First-principles data

| Formula | Space group | lab value | Theory | Remark | Incompressibility [GPa] |
|---|---|---|---|---|---|
| Pd2AuZn | P4/mmm | - | SevenNet-l3i5 (machine-learned potential) | - | 148 |
| tetragonal lanthanum orthoniobate | - | LaNbO4 (C2/c): bulk modulus 111 GPa | SevenNet-l3i5 (machine-learned potential) | doubtful: the cell is unstable against strain in DFT | 106 |
| Cd2ZnHg3S5Te | P1 | - | PET-OMat-S (machine-learned potential) | - | 50 |
| LaZrPd2 | P4/mmm | - | PET-OMat-S (machine-learned potential) | - | 86 |
| NaAgCdSe2 | P3m1 | - | PET-MAD-S 1.6 (machine-learned potential) | - | 33 |
| TaRuCoZn | F-43m | - | PBEsol | - | 241 |
| Zr3SiC | Cmcm | - | PBEsol | - | 159 |
| Zr2CoNiSi2 | Pmc21 | - | PET-OMat-S (machine-learned potential) | - | 155 |
| Hf2WTiC4 | R3m | - | PBEsol | - | 285 |
| AcCuF6 | R-3m | - | SevenNet-0 (machine-learned potential) | - | 100 |
| MnRh6CdIn4 | Cmmm | - | PET-OMat-S (machine-learned potential) | - | 146 |
| Zr2CoPt | Pmc21 | - | PBEsol | - | 166 |
| NbV5C4 | P4/m | - | HSE06 | - | 310 |
| Ti2TaC2N | P-3m1 | - | MACE-MPA-0 (machine-learned potential) | - | 305 |
| W3PN2 | R32 | - | PET-MAD-S 1.6 (machine-learned potential) | - | 240 |
| ZrTa7C4 | P3m1 | - | PET-MAD-S 1.6 (machine-learned potential) | - | 233 |
| H3SeBr | R3m | - | rev-vdW-DF2 | doubtful: it relaxed to a cell whose proportions differ from the given one's by over 8% | 17 |
| hafnium disulphide | C2/m | HfS2 (P-3m1): bulk modulus 31.9 GPa | rVV10 | - | 39 |
| double perovskite MgNd2TiO6 | - | - | SevenNet-0+D3(BJ) (machine-learned potential) | - | 156 |
| ScSbO4 | Cmmm | - | MACE-MPA-0 (machine-learned potential) | - | 161 |
| MgCeSn2 | I-42m | - | MACE-MPA-0 (machine-learned potential) | - | 52 |
| La2Fe4AsPN2 | Amm2 | - | MACE-MPA-0 (machine-learned potential) | - | 89 |
| Y3NiIn5 | P-62m | - | PET-OMat-S (machine-learned potential) | - | 64 |
| Co2Cu3AgAl4 | Amm2 | - | EAM (force field) | - | 107 |